| Compound | Space group | Theory | Remark | ΔEf [eV/atom] |
|---|---|---|---|---|
| BiYK2S4 | P2/m | DFT-PBEsol | - | -1.38 |
| GePbC | P-3m1 | rVV10 | doubtful: it includes the strain energy of another functional's geometry | 0.86 |
| CoMnF6 | R-3 | DFT-r2SCAN | - | -2.55 |
| HgSnPb2Te4 | Cmmm | DFT-PBEsol | - | -0.25 |
| Rb2InBiCl6 | Fm-3m | DFT (LDA) | - | -1.59 |
| Al3AgNiPtZr3 | P-62m | MACE-MPA-0 (machine-learned potential) | - | -0.65 |
| HgCd3Te4 | R3m | DFT-r2SCAN | - | -0.47 |
| C2H8IN | C2/m | PET-MAD-S 1.6+D3(BJ) (machine-learned potential) | - | -0.30 |